First-principles data

Formula; Symmetry; System; Functional; Remark; Result
monoclinic LiH3O2; #12; -; PBEsol+D3; -; hole mass (harmonic mean over directions) 3.342 m_e
orthorhombic BiSr2RbO5; #71; -; DFT (r2SCAN); doubtful; hole mass (harmonic mean over directions) 2.656 m_e
monoclinic GeSSe; #14; -; r²SCAN+D3(BJ); doubtful; hole mass (harmonic mean over directions) 1.347 m_e
orthorhombic AlGaIn3Sb5; #44; -; DFT (r2SCAN); -; hole mass (harmonic mean over directions) 0.062 m_e
PdGeS2Te; C2/m; -; DFT-LDA; -; hole mass (harmonic mean over directions) 0.710 m_e
monoclinic TaAgCu2SSe3; #8; -; DFT (r2SCAN); -; "hole mass (harmonic mean over directions) 0.711 m_e; shear modulus (Hill average) 18.32 GPa; Young's modulus (Hill average) 46.27 GPa; energy of mixing from Ag3TaSSe3 and Cu3TaSSe3 in the R3m structure -7.832 meV/atom; Poisson's ratio (Hill average) 0.263; longitudinal speed of sound in a polycrystal 3.129 km/s"
hexagonal MoTe2; #187; sheet, 1-layer; GLLB-SC; -; hole mass (harmonic mean over directions) 0.646 m_e
tetragonal Rb2AsOF5; #107; -; N12; doubtful; hole mass (harmonic mean over directions) 5.307 m_e
monoclinic As2S2O; #5; -; rev-vdW-DF2; doubtful; hole mass (harmonic mean over directions) 1.481 m_e
triclinic RuSn4P4; #1; -; DFT (r2SCAN); -; hole mass (harmonic mean over directions) 1.006 m_e
orthorhombic Ga5AlIn2Sb2As6; #42; -; DFT (r2SCAN); -; "hole mass (harmonic mean over directions) 0.082 m_e; energy of mixing from InAl3SbAs3 and InGa3SbAs3 in the Pmm2 structure 5.629 meV/atom"
orthorhombic In4PAsSb2; #38; -; hybrid DFT (HSE06); doubtful: the gap is so narrow that the bands may be inverted; hole mass (harmonic mean over directions) 0.059 m_e
orthorhombic InSn2SbTe5; #36; sheet, 1-layer; vdW-DF-C09; -; hole mass (harmonic mean over directions) 0.630 m_e
triclinic ZrS2Br2; #2; -; r²SCAN+D3(BJ); -; hole mass (harmonic mean over directions) 1.665 m_e
triclinic SnCdAg2Te2SSe; #1; -; TASK; -; "hole mass (harmonic mean over directions) 0.291 m_e; median energy of the optical transitions 4.922 eV"
monoclinic Al2In3P3Sb2; #8; -; r²SCAN+rVV10+SOC; doubtful; hole mass (harmonic mean over directions) 0.178 m_e
tetragonal Mg4AsSe2I; #82; -; DFT (r2SCAN); doubtful; hole mass (harmonic mean over directions) 1.056 m_e
trigonal Y2SSeH2; #164; -; DFT (PBEsol); -; "hole mass (harmonic mean over directions) 0.205 m_e; shear modulus (Hill average) 72.84 GPa; Young's modulus (Hill average) 173.6 GPa; elastic constant C11 194.8 GPa; elastic constant C12 50.38 GPa"
monoclinic InAl3O6; #12; -; r²SCAN+D3(BJ); -; hole mass (harmonic mean over directions) 2.287 m_e
LaAuO3; P21/m; -; BEEF-vdW; -; hole mass (harmonic mean over directions) 1.943 m_e
monoclinic AuK2Rb2Br2Cl; #10; -; DFT (r2SCAN); doubtful; hole mass (harmonic mean over directions) 1.994 m_e
orthorhombic YSI; #59; -; HISS; doubtful; hole mass (harmonic mean over directions) 0.548 m_e
LiTlHgTe2; C2/m; -; rev-vdW-DF2; -; hole mass (harmonic mean over directions) 0.458 m_e
monoclinic GaAlAg2Se4; #7; -; DFT (r2SCAN); -; "hole mass (harmonic mean over directions) 0.407 m_e; energy of mixing from AgAlSe2 and AgGaSe2 in the Pna21 structure 1.439 meV/atom"
triclinic Ir4P5N3; #1; -; AM05; doubtful: the gap is so narrow that the bands may be inverted; hole mass (harmonic mean over directions) 0.274 m_e
rhombohedral InKSbH; #160; -; hybrid DFT (HSE06); doubtful; hole mass (harmonic mean over directions) 0.216 m_e
rhombohedral TlKCl2; #160; -; r²SCAN+SOC; doubtful; hole mass (harmonic mean over directions) 1.669 m_e
tetragonal MoKCs2Br4Cl2; #139; -; hybrid DFT (HSE06); doubtful; hole mass (harmonic mean over directions) 2.908 m_e
rhombohedral Os4Si3Ge; #146; -; TM; -; "hole mass (harmonic mean over directions) 1.187 m_e; median energy of the optical transitions 2.692 eV; energy of mixing from OsGe and OsSi in the P213 structure 10.99 meV/atom"
monoclinic Li2Rb3CsSb2; #6; -; DFT (r2SCAN); doubtful; hole mass (harmonic mean over directions) 2.540 m_e
GdYSc2O6; Pmn21; -; DFT (r2SCAN); -; "hole mass (harmonic mean over directions) 1.034 m_e; shear modulus (Hill average) 88.97 GPa; Young's modulus (Hill average) 228.8 GPa; highest zone-centre vibration of the computed cell 664.9 cm⁻¹; largest spin moment on one atom 6.915 μB; energy of mixing from GdScO3 and YScO3 in the Pnma structure 0.399 meV/atom"
monoclinic CdKFBr2; #11; -; DFT (r2SCAN); doubtful; hole mass (harmonic mean over directions) 1.058 m_e